First-principles data

Rb5S2Cl (Pnma, no. 62) was studied in HSE, where its calculated smallest valence-to-conduction band separation at the same k-point equals 2.47 eV.
Within HSEsol, Mg2ZnP2 (P2_1/c, no. 14) is found to have a calculated smallest valence-to-conduction band separation at the same k-point of 1.68 eV, a crystallographic density D_x of 3.24 g/cm3 and a signed distance to the hull of all other phases (positive above) of 10 meV/atom.
Pb2MnSiO6 (C2/c, no. 15) was studied in r2SCAN+U, where its calculated smallest valence-to-conduction band separation at the same k-point equals 2.00 eV.
Tl2GeBr6 (Fm-3m, no. 225) was studied in HSE06+D3, where its calculated smallest valence-to-conduction band separation at the same k-point equals 1.57 eV, its crystallographic density D_x equals 5.97 g/cm3 and its signed distance to the hull of all other phases (positive above) equals 17 meV/atom.
Within HSE, PdClF (P2_1, no. 4) is found to have a calculated smallest valence-to-conduction band separation at the same k-point of 2.71 eV.
ThSnI6 (P-31c) was studied in HSE, where its calculated smallest valence-to-conduction band separation at the same k-point equals 3.51 eV.
Li3FeN2 (Ibam) was studied in HSE, where its calculated smallest valence-to-conduction band separation at the same k-point equals 3.38 eV and its crystallographic density D_x equals 3.11 g/cm3.
BaAl2Sb2O7 (R32, no. 155) was studied in r2SCANh, where its calculated smallest valence-to-conduction band separation at the same k-point equals 4.72 eV, its crystallographic density D_x equals 4.42 g/cm3 and its signed distance to the hull of all other phases (positive above) equals 4 meV/atom.
As measured, TeO3 (R-3c) has a density of 5.07 g/cm³. beta-tellurium trioxide was studied in r2SCANh, where its calculated smallest valence-to-conduction band separation at the same k-point equals 2.93 eV, its crystallographic density D_x equals 6.41 g/cm3 and its signed distance to the hull of all other phases (positive above) equals -55 meV/atom.
CsMn4Cl9 (I41/a) was studied in r2SCAN+U+rVV10, where its calculated smallest valence-to-conduction band separation at the same k-point equals 4.25 eV.
Rb3TlAsTe4 (P3, no. 143) was studied in HSE, where its calculated smallest valence-to-conduction band separation at the same k-point equals 1.60 eV.
Within HSE, BeSiO3 (Pbcm, no. 57) is found to have a calculated smallest valence-to-conduction band separation at the same k-point of 7.74 eV, a crystallographic density D_x of 2.68 g/cm3 and a signed distance to the hull of all other phases (positive above) of 22 meV/atom.
Within HSE, CaWO4 (calcium tungstate) (P2/c, no. 13) is found to have a calculated smallest valence-to-conduction band separation at the same k-point of 5.13 eV.
Ba2ThSnO6 (R-3) (no spin) was studied in r²SCAN, where its calculated smallest valence-to-conduction band separation at the same k-point equals 5.19 eV.
Within HSEsol, Cu2GeN2 (I-42d, no. 122) is found to have a calculated smallest valence-to-conduction band separation at the same k-point of 1.39 eV, a crystallographic density D_x of 7.35 g/cm3 and a signed distance to the hull of all other phases (positive above) of 208 meV/atom.
Within HSE, MgHfOsSn (F-43m, no. 216) is found to have a calculated smallest valence-to-conduction band separation at the same k-point of 0.99 eV.